First-principles data

formula	symmetry	case	functional	result
GaTaC2	P63mc	-	r2SCAN	mh* (harmonic average over directions) 2.560 m_e
Fe3PdN	Pm-3m	+2.4% biaxial strain in the (001) plane	MACE-MPA-0 (machine-learned potential)	V/N 11.6 Å3/atom